DFT results

compound  symmetry  system  theory  remark  result  observed
SnTeS$_4$  #12  isolated sheet, 3 ML  r2SCAN+D3(BJ)-ATM+SOC  -  ionization potential (IP) 5.97 eV  -
VInMgCl$_6$  #149  (11$\bar{2}$0) face, 12.6 Å slab  DFT-HSE06  -  calculated bandgap 2.06 eV  -
ScPtAgZn  F-43m  (110) surface, 4.5 Å film  r2SCAN+rVV10+SOC  -  D(E) averaged from about 0.2 eV below to about 0.2 eV above E$_F$ 0.638 states/eV per atom  -
Ti$_5$Te$_4$  #87  (101) face, 10.3 Å slab  DFT-r2SCAN  -  vacuum work function 3.63 eV  -
Pt$_9$Pd$_3$Nb$_4$  #8  -  DFT-r2SCAN  -  theoretical density 16.29 g/cm3; average nearest-neighbor distance ⟨d$_{NN}$⟩ 2.764 Å; unit-cell parameter a 9.792 Å; b-axis length 9.172 Å; lattice parameter c 7.399 Å; lattice angle β of the conventional cell 131.4 deg  -
CsAsH2  Cm  -  DFT-HSE06  -  E$_{form}$ -0.27 eV atom⁻¹  -
AuRbC$_2$  #123  (110) face, 6.3 Å slab  DFT-HSE06  -  E$_{vac}$ − E$_{CBM}$ 2.08 eV  -
In$_3$Sr$_9$O$_2$  #164  -  DFT-r2SCAN  -  D(E) averaged from about 0.4 eV below to about 0.4 eV above E$_F$ 0.771 states/eV per atom  -
Cu$_3$SrSi$_2$  #194  point defect As$_{\mathrm{Si}}$, 1/12 substitution  DFT-HSE06  -  ΔE$_{sub}$ -0.63 eV  -
Ga$_2$AgLa$_8$  #12  (010) face, 7.7 Å slab  DFT-PBEsol  -  surface energy 0.87 J m-2  -
SnAuNiSb  #156  point defect Ga$_{\mathrm{Sn}}$, 1/9 substitution  HISS  -  D(E) averaged from about 0.4 eV below to about 0.4 eV above E$_F$ 0.272 states/eV per atom  -
Y4BiAs2Se  P2/m  Ta substituting for Y (next to 3 As, 2 Bi and 1 Se), 1 in 16  HSE12s  -  D(E) averaged from about 0.4 eV below to about 0.4 eV above E$_F$ 0.251 states/eV per atom  -
Sc$_4$SiSe$_3$  #139  (100) face, 13.5 Å slab  DFT-r2SCAN  -  average nearest-neighbor distance ⟨d$_{NN}$⟩ 2.658 Å; slab thickness between the outermost nuclei 11.26 Å; shortest interatomic contact 2.550 Å  -
Al$_2$Co$_3$W  #123  -  PET-OMat-S (machine-learned potential)  -  B$_0$ 203 GPa  -
InCaBr$_3$  #63  -  DFT-HSE06  -  unit-cell parameter a 4.286 Å; b-axis length 14.40 Å; lattice parameter c 10.95 Å; theoretical density 3.879 g/cm3; average nearest-neighbor distance ⟨d$_{NN}$⟩ 2.967 Å; shortest interatomic contact 2.905 Å  -
BiSn$_2$Au$_6$  #15  (001) face, 3.5 Å slab  DFT-r2SCAN  -  average nearest-neighbor distance ⟨d$_{NN}$⟩ 2.664 Å; slab thickness between the outermost nuclei 2.278 Å; shortest interatomic contact 2.631 Å  -
InGa2As2Sb  Cm  (010) surface, 6.3 Å film  r2SCAN+D4  -  surface energy 0.72 J m-2  -
rock-salt MgSe  #225  point defect Te$_{\mathrm{Se}}$, 1/27 substitution  DFT-PBEsol  -  calculated largest spacing between adjacent energy levels near the Fermi level 1.628 eV; calculated occupied-unoccupied gap 1.628 eV  undoped MgSe (zinc blende, F-43m): band gap = 4.05 eV (300 K)
ZnMn$_3$C  #221  -  DFT-r2SCAN  -  D(E) averaged from about 0.4 eV below to about 0.4 eV above E$_F$ 0.630 states/eV per atom; spin polarization near E$_F$ -10.68 %; highest spin magnetic moment among all atomic sites 2.736 μB  ordered moment = 1.6 μB (cubic, for Mn, ferromagnetic cubic phase, between 233 K and 380 K)
InScY$_6$N$_8$  #10  neutral point defect In$_{\mathrm{Y}}$ (site 3 of 4), 32-site supercell, all Δμ = 0 relative to the elemental phases  DFT-r2SCAN  -  defect formation enthalpy ΔH$_f$ 4.22 eV  -
NiCo$_3$P$_4$  #6  point defect Au$_{\mathrm{Co}}$ (site 1 of 3), 1/12 substitution  optB88-vdW  -  D(E) averaged from about 0.4 eV below to about 0.4 eV above E$_F$ 0.565 states/eV per atom  -
InYSe$_2$  #160  -  DFT-PBEsol  -  G$_{VRH}$ 21.16 GPa; Young's modulus E in the Hill approximation 54.22 GPa; second-order elastic constant C$_{11}$ 66.38 GPa; second-order elastic constant C$_{12}$ 23.99 GPa; second-order elastic constant C$_{13}$ 27.87 GPa  -
ScSr$_2$O$_3$Cl  #129  (100) face, 6.1 Å slab  DFT-HSE06  -  ionization potential (IP) 5.13 eV  -
La2MoO6  P21/c  neutral O vacancy (site 3 of 3), 36-atom cell  DFT-HSE06  doubtful: two programs disagree under PBEsol  total magnetic moment per cell 2 μB; highest spin magnetic moment among all atomic sites 0.508 μB  -